DFT results

Within HSE06 on r²SCAN geometries, a Zn atom (neighbours O at 1.85, 1.97, 2.05 and 2.29 Å; nearest metal Zn at 2.67 Å; 2.03 Å from the defect) at an O vacancy (charge +2; the missing O was bonded to 4 Zn; nearest metals Zn at 1.9 Å, Zn at 2.0 Å, Zn at 2.1 Å, Zn at 2.9 Å and Zn at 3.3 Å) in In-Zn-O in the amorphous phase (In:Zn at. ratio 1:5) (remark: such values missed their lab check; a learned potential made the glass; the sign means little, as η is near 1) is found to have a quadrupole coupling C_Q of ⁶⁷Zn of -40.3 MHz and a field-gradient asymmetry η of 0.97. Within rev-vdW-DF2 on r²SCAN+rVV10 geometries, the reaction In-O + H2 → In-H + H-O of one molecule with one In-O bond in non-crystalline InGaZnO₄ (one typical site: 2.19 Å bond, attacked In with 6 O neighbors, leaving O with 4 In neighbors, angles to the bond 108°, 112° and 139°) (remark: the same calculation in r2SCAN+rVV10 missed its lab check on reaction energies; a learned potential made the glass; other bonds change too; the search is unsure in glasses with a metal; reducing the cations instead may be far more favourable) is found to have a reaction energy (from the free gas and the empty glass, negative if favourable) of 1.33 eV. Within DFT (r2SCAN), an In atom (bonded to 6 O and 1 H; to 6 O without the defect; 1.97 Å from the defect) at interstitial H (charge -1; as H on metal; nearest metals In at 1.9 Å, In at 2.0 Å, Ga at 3.0 Å, Ga at 3.2 Å and In at 3.4 Å) in non-crystalline In–Ga–Zn oxide with [In]:[Ga]:[Zn] = 2:3:1 (remark: such values missed their lab check, which had only other elements; a learned potential made the glass; the structure isn't a minimum in HSE06; usually not the lowest form at this charge) is found to have a quadrupole coupling C_Q of ¹¹⁵In of -290 MHz and a field-gradient asymmetry η of 0.50. Al(C₂H₅)Cl* → Al(C₂H₅)* + Cl* over the clean Al-terminated D023-ZrAl₃(110) surface was studied in optB88-vdW//rev-vdW-DF2 (remark: the same calculation in rev-vdW-DF2 missed its lab check), where its activation barrier from the adsorbed reactant equals 0.13 eV. a Ge dangling bond (backed by two Ge and one Si) with B in place of the Ge near the interface of SiO2 on relaxed Si0.25Ge0.75(001) (d_int = 0.5 Å (in Si₀.₂₅Ge₀.₇₅, from interface #2)) was studied in hybrid DFT (HSE06) (remark: one site in one model; one charge is only metastable; this method missed its lab check), where its transition level above valence band of Si0.25Ge0.75 (+2/+1) equals -0.30 eV, its transition level above valence band of Si0.25Ge0.75 (+2/0) equals -1.50 eV and its transition level above valence band of Si0.25Ge0.75 (+1/0) equals -2.70 eV. substitutional Ru at the Al site of the Σ5 (210)[001] symmetric tilt grain boundary in CsCl-type NiAl (solute coverage of one atom per 0.73 nm²) was studied in RPBE (remark: not checked against measurements), where its Rice-Wang change in the work of separation per solute atom (negative if embrittling) (solute at its most stable site on either fracture surface) equals 0.76 eV. Within PBEsol + harmonic transition-state theory on rescaled r²SCAN geometries and vibrations, Br diffusing interstitially in tetragonal TiAl₃ (I4/mmm) (stable site: Br in place of Al, Al pushed out, slowest path, the [001] direction) (remark: not checked against measurements; one saddle of the network is mostly a move of host atoms, with an assumed prefactor; most of the impurity would be trapped at vacancies, so a measured diffusivity would be lower) is found to have a log10 of the diffusivity in m²/s (100 °C) of -22.9, a log10 of the diffusivity in m²/s (400 °C) of -15.6, a log10 of the diffusivity in m²/s (800 °C) of -12.5, an activation energy of diffusion (Arrhenius slope at 400 °C) of 1.17 eV and a log10 of the diffusion prefactor D0 in m²/s (400 °C) of -6.9. Within r²SCAN on r²SCAN+rVV10 geometries, the reaction Si-Si + NH3 → Si-NH2 + H-Si of one molecule with one Si-Si bond in amorphous SiO_x (x = 1.75) in a supercell of composition Si₄₀O₇₀ (for cleavage of one 2.37 Å bond chosen for its low TS energy, with attack on Si bound to 3 O and 1 Si, the leaving-group Si joined to 3 O and 1 Si at 107°, 110° and 112° to the cleaved bond) (remark: not checked against measurements; the glass is a bond-switching model) is found to have an energy of the molecule beside the bond before it reacts (relative to the free gas and the empty glass) of -0.44 eV.